Computed values

Task: estimate the r2SCAN on r2SCAN+rVV10 geometries result for a Mo atom (in Cl2MoO2; bonded to 2 O and 2 Cl, and to 2 F of the surface) of reacted MoO2Cl2 (turned into Cl2FMoO2 (with F from the slab, on F and Sn)) on fluorinated (110) surface of rutile SnO₂ with 4.7 terminal and 4.7 bridging F atoms per nm² (surface coverage 0.78 nm⁻²) (remark: other products may be lower).
Answer: net Bader charge of the molybdenum atom in the ground state 2.65 e, Bader charge on Mo in the core-hole state, including the charge of the hole 2.34 e and Bader electrons gained by the adsorbate upon core-hole creation (overestimates the charge transfer) 0.30

Q: What does r2SCAN give for the Se_S–O_S pair in 2H-molybdenum disulfide (P6₃/mmc, no. 194) (2H polytype, at the measured lattice, charge 0, atom: Mo with 1 O at 2.06 Å, 4 S at 2.39 to 2.41 Å and 1 Se at 2.52 Å, 2.1 Å from the defect)?
A: The net Bader charge on Mo in the ground state is 1.35 e and the Bader charge difference Δq of Mo (defective minus pristine crystal) is 0.09 e.

Task: estimate the r2SCAN on r2SCAN+rVV10 geometries result for a surface Mo atom (bonded to 10 Mo, and to O of the adsorbate; 0.1 Å above the adsorbate-free surface's top heavy atom; one of 2 alike) beside intact adsorbed SO2 on pristine Mo(110) (surface coverage 0.89 nm⁻²) (remark: at best metastable, as a reacted form is lower).
Answer: net Bader charge of the molybdenum atom in the ground state 0.29 e and Bader charge on Mo in the core-hole state, including the charge of the hole -0.15 e

Task: estimate the r2SCAN result for a single interstitial Mo atom in a-Hf₂Si₂O₅N₂ (in charge state +2, mean value across supercells) (remark: a learned potential made the glass).
Answer: Bader atomic charge of Mo at the migration starting point 1.51 e, total magnetic moment in the initial state of migration 3 Bohr magnetons, distance from Mo to its nearest atom at the start of migration 2.10 Å and E_strain of the glass (initial state of migration) 2.94 eV